Ca5(PO4)3 (P63/m) was studied in r2SCAN, where its electrons outside the atoms per formula unit equals 0.45.
calcium titanium sulfide (Pnma) was studied in r2SCAN, where its electron effective mass equals 0.45 m_e.